Si(CH3)(N(C(CH3)(NCH(CH3)2))(CH(CH3)2)) adsorbed on Cu(111) by rev-vdW-DF2 -> shortest adsorbate-to-substrate Si–Cu bond distance 2.29 Å, shortest adsorbate-to-substrate N–Cu bond distance 2.10 Å, adsorbate C–Si bond length 1.89 Å, adsorbate Si–N bond length 1.83 Å, longest N–C bond in the adsorbed species 1.49 Å, max. C-C bond length (adsorbate) 1.53 Å
reaction Co(cyclo[CCHCHCHCH])(CO)2* → Co(CO)2* + cyclo[CCHCHCHCH]* on Co/Si-terminated CoSi(100) by rev-vdW-DF2 (remark: this method missed its lab check; the barrier may be far too high, as the path may not begin at the reactant's lowest pose; only an estimate, as no saddle converged) -> activation energy from the adsorbed reactant 0.88 eV